Within HSE06-D3(BJ) on r2SCAN+rVV10 geometries, one HF molecule on freestanding O-doped porous monolayer h-BN (one N and the three adjacent atoms removed, O substituting for the 6 rim atoms) (at the penetration transition state) is found to have a calculated Γ-point energy gap Eg in a supercell with 68 sheet atoms of 5.86 eV.